Calculations on a Zn atom (bonded to 4 O; 3.70 Å from the defect) at an O vacancy (charge +2; the missing O was bonded to 4 Zn; nearest metals Zn at 2.0 Å, Zn at 2.2 Å, Zn at 2.6 Å, Zn at 2.9 Å and Zn at 3.3 Å) in non-crystalline Ga-Zn oxide of metal composition Ga:Zn = 1:5 with r²SCAN (remark: not checked against measurements; a learned potential made the glass; without the cell's charged background, about 0.2 eV higher per unit of positive charge; with the core hole its sign may differ) yield an initial-state Zn 1s binding-energy shift (relative to its element's mean in the defect-free film) of 0.93 eV and an initial-state Zn 1s binding-energy shift (relative to the same atom without the defect) of 0.63 eV.